Crystal  Symmetry  Case  measured  Method  Remark  Result
Cu2ZnSiSe4  Pmn21  Pb substituting for Si, 1 in 4  -  HSE06  doubtful: it includes the strain energy of another functional's geometry  substitution energy 1.29 eV
strontium oxide (SrO)  P6_3/mmc  (10-11) surface plane, slab thickness = 9.0 Å  SrO (Fm-3m): electron affinity = 1 eV  HSE06  -  EA 2.32 eV
Cu3Si  C2/m  neutral Si vacancy, 32-atom cell  -  HSE06  -  density of electronic states g(E) within roughly 0.4 eV on either side of the Fermi level 0.225 states/eV per atom
AgAl3As2Te2  P-4m2  iodine substitutional on tellurium, 1-in-8 replacement  -  HSE06  doubtful: it includes the strain energy of another functional's geometry  substitution energy 1.44 eV
CsSnGaF6  P1  neutral hydrogen in an interstitial position, 27-atom simulation cell  -  r²SCAN  -  cell spin magnetic moment 1 μB; max. atomic spin moment m_s 0.374 μB
NpFe2Si2(100) slab  I4/mmm  slab thickness = 7.8 Å  -  LDA  doubtful  E_vac − E_F 4.64 eV
HfSSe  C2/m  free-standing 2D crystal, 5-layer-thick film  -  LDA  -  m_e* 0.35 m0
Fe3PtNi3  I4mm  -  -  PBEsol  doubtful: it relaxed to a cell whose proportions differ from the given one's by over 8%  single-crystal elastic constant C13 188.6 GPa; single-crystal elastic constant C33 271.8 GPa; single-crystal elastic constant C44 92.31 GPa; max. atomic spin moment m_s 2.728 μB; ν_VRH 0.345; longitudinal sound velocity v_l (polycrystalline) 5.401 km s⁻¹
HgSnBi2  -  (11-20) film, about 9 Å thick ({110} on the underlying cubic axes), with Mg for the outermost Hg  -  PBEsol  -  calculated VBM–CBM gap 0.00 eV
In5Ga2As2Sb5  R3m  neutral antimony vacancy defect (site 1 of 5), vs. pure elements, 42 atoms/cell  -  r2SCAN+D3(BJ)-ATM  doubtful: it includes the strain energy of another functional's geometry  defect formation enthalpy ΔH_f 2.33 eV
Cr3Si-type Nb3Si  -  -  -  WC  -  density of electronic states g(E) within roughly 0.4 eV on either side of the Fermi level 1.097 states/eV per atom
Ru2Al11Pb  P1  intermediate defect pair  -  r²SCAN  -  d_min(Pb–Pb) 3.498 Å
BaHgAsF  P4/nmm  (100) surface, 6.7 Å film  -  r²SCAN  -  E_surf 0.54 J m-2
B5N4P(100) slab  I-4  slab thickness = 12.1 Å  -  r2SCAN+D4  -  ionization potential 5.34 eV
Nb4Pt5Sn5  I-4  neutral niobium-on-tin antisite (4-fold site), 28-atom simulation cell  -  DD-r2SCANH  -  calculated largest eigenvalue gap in the neighborhood of the Fermi level 0.512 eV; calculated E_gap (HOMO-LUMO) 0.512 eV; cell spin magnetic moment 1 μB; max. atomic spin moment m_s 0.395 μB
La3ScNi8  Cm  neutral nickel vacancy defect (site 1 of 4), 36-atom simulation cell  -  r²SCAN  -  average displacement of first-nearest-neighbor atoms away from the defect site 0.118 Å; largest displacement of a host atom 0.631 Å
Sc6SiSe5(010) slab  C2/m  slab thickness = 11.5 Å  -  LDA  doubtful: it includes the strain energy of another functional's geometry  E_surf 1.07 J m-2
TiSi3C4  P3m1  vanadium substitutional on titanium (site 1 of 2), V doping level: 12.5%  -  TASK  -  cell spin magnetic moment 1 μB; max. atomic spin moment m_s 0.498 μB
ordered W0.5Mo0.5Se0.5Te1.5  Pmm2  neutral tellurium vacancy defect (site 3 of 3), vs. pure elements, 24 atoms/cell  -  optB88-vdW  doubtful: it includes the strain energy of another functional's geometry  defect formation enthalpy ΔH_f 2.35 eV
Rb2K2HgP2  R-3m  sulfur substitutional on phosphorus, 1-in-8 replacement  -  mTASK  doubtful  cell spin magnetic moment 1 μB
Nb2RhAl3  P63/mmc  -  -  PBEsol  -  V/N 15.2 A^3/atom
Mn2Rh3Sb(10-10) slab  P-3m1  slab thickness = 11.3 Å  -  HSEsol  -  density of electronic states g(E) within roughly 0.2 eV on either side of the Fermi level 0.283 states/eV per atom; spin polarization near the Fermi level -5.72 %; max. atomic spin moment m_s 4.420 μB
Zr2Ir3Ni3  Pmmm  iron substitutional on iridium (site 3 of 3), Fe doping level: 16.7%  -  TM  -  density of electronic states g(E) within roughly 0.4 eV on either side of the Fermi level 0.666 states/eV per atom; spin polarization near the Fermi level -20.33 %; cell spin magnetic moment 4.589 μB; max. atomic spin moment m_s 2.460 μB
Mn3Fe2Co2(0001) slab  R-3m  slab thickness = 13.9 Å  -  MEAM (force field)  -  E_surf 1.79 J m-2
BaPbHf2O6  Pmm2  nitrogen substitutional on oxygen (site 4 of 4), N doping level: 4.17%  -  r²SCAN  -  length of lattice vector a 4.153 Å; unit cell dimension b 8.350 Å; cell length c 4.153 Å; average nearest-neighbor distance at the 2-coordinate dopant site 2.165 Å; relative change in mean atomic volume 0.648 %
PtNi2  C2/m  -  -  BEEF-vdW  -  density of electronic states g(E) within roughly 0.4 eV on either side of the Fermi level 1.428 states/eV per atom; spin polarization near the Fermi level -50.79 %; max. atomic spin moment m_s 0.694 μB
ordered Zr6IrTe1.5Se0.5  P-6  -  -  r²SCAN  -  V/N 21.4 A^3/atom
ZrAgZnSn  Pmmm  Cd substituting for Sn, 1 in 8  -  PBEsol  -  density of electronic states g(E) within roughly 0.4 eV on either side of the Fermi level 0.408 states/eV per atom
molybdenum diphosphide (MoP2)  Cmc2_1  -  -  PBEsol+DMFT  -  largest long-lived d-shell local moment in the paramagnetic state 0.093 μB; largest instantaneous d-shell magnetic moment 1.705 μB
Co3NiGe8  C2  neutral germanium vacancy defect (site 2 of 4), 36-atom simulation cell  -  r²SCAN  -  average displacement of first-nearest-neighbor atoms away from the defect site 0.001 Å; largest displacement of a host atom 0.382 Å
Zn2Cd3HgS4Se2  P1  -  -  PBEsol+D3(BJ)  doubtful: it includes the strain energy of another functional's geometry  formation energy referenced to the P1 phases of Cd3Hg3S4Se2 and Zn3Cd3S4Se2 -4.098 meV/atom
ordered CdGe0.5Si0.5P2  I-4  tin substitutional on phosphorus, 1-in-20 replacement  -  PBEsol  -  substitution energy 1.64 eV